{"compound": "rearranged bare monoclinic ZrO2(001) after adsorption of 2.8 HF/nm²", "system": "1.07 nm² surface cell", "method": "r2SCAN+rVV10", "remark": "a rebuilt layer, which a real surface needn't reach; from a provisional projection", "mean ICOHP of the intact back bonds to Zr before the modification (surface O bonded to 1 H of the added atoms) [eV]": -6.56, "mean ICOHP of the intact back bonds to Zr after the modification (surface O bonded to 1 H of the added atoms) [eV]": -3.82}
{"compound": "H/ZrN(100) with 19.1 H atoms nm⁻² adsorbed on the originally clean surface", "system": "0.84 nm² surface cell", "method": "r2SCAN+rVV10", "remark": "a rebuilt layer, which a real surface needn't reach; from a provisional projection", "mean ICOHP of the intact back bonds to Zr before the modification (lifted surface N bonded to 3 H of the added atoms) [eV]": -3.58, "mean ICOHP of the intact back bonds to Zr after the modification (lifted surface N bonded to 3 H of the added atoms) [eV]": -3.12}